Computed values

| Compound | Symmetry | Case | Functional | Remark | Conduction-band effective mass [mₑ] | lab value |
|---|---|---|---|---|---|---|
| GaAlP2 | P3m1 | -0.75% uniaxial strain along [11-20] | MS2 | - | 0.37 | - |
| strontium hafnium lead oxide (Sr₂HfPbO₆) | Fm3̄m | lattice fixed to that of Sr₂TiPbO₆ | r2SCAN | doubtful | 0.37 | - |
| Hf3SnO8 | Pmm2 | -2% uniaxial strain along [100] | PBE | - | 0.46 | - |
| magnesium indium hafnium oxide (MgIn₂HfO₆) | P3̄m1 | uniaxial [112̄0] strain of +2.25% | optB88-vdW | - | 0.31 | - |
| magnesium zinc oxide (Mg₅ZnO₆) | P31m | +2% biaxial strain parallel to (101̄0) | r2SCAN | - | 0.35 | - |
| cubic SrTiO3 | Pm-3m | at 7.5 GPa | PW91 | - | 0.56 | SrTiO3 (Pm-3m): electron mass 1.3 m_e (density-of-states, degenerate n-type, Schottky barrier tunnelling) |
| zinc-blende InP | - | +2.4% biaxial strain in (001), no Poisson relaxation | PBE | - | 0.03 | unstrained InP (F-43m): electron mass 0.078 m_e (Γ valley) |
| Al3 B2 Ga1 N6 | P3m1 | - | PBEsol | - | 0.40 | - |